| Crystal | Space group | Theory | Result |
|---|---|---|---|
| K4H3F | Pm-3m, #221 | DFT-r2SCAN | mean net atomic charge of K from Bader analysis 0.80 e; mean net atomic charge of H from Bader analysis -0.77 e; mean net atomic charge of F from Bader analysis -0.89 e |
| MgMn2S4 | I41/amd, #141 | DFT-r2SCAN | mean net atomic charge of Mg from Bader analysis 1.68 e; mean net atomic charge of Mn from Bader analysis 1.36 e; mean net atomic charge of S from Bader analysis -1.10 e |